Computed values

When an O atom (bonded to 3 In and 1 Zn at 1.96 to 2.30 Å) in low-density a-InGaZnO4 (ρ = 5.53 g/cm³) (non-defective cell, melt-quench realization 2) is calculated with r2SCAN (remark: such values missed their lab check; a learned potential made the glass), the nuclear quadrupole coupling constant C_Q of ¹⁷O is -1.70 MHz and the asymmetry parameter η of the electric field gradient tensor is 0.28.

We ran HSE06 on r²SCAN geometries on an O atom (bonded to 2 Ga and 1 Zn at 1.86 to 1.95 Å) in amorphous In-Ga-Zn-O (In:Ga:Zn = 2:1:1) (non-defective cell, melt-quench realization 4) (remark: such values missed their lab check; a learned potential made the glass) and found that its nuclear quadrupole coupling constant C_Q of ¹⁷O is 4.58 MHz.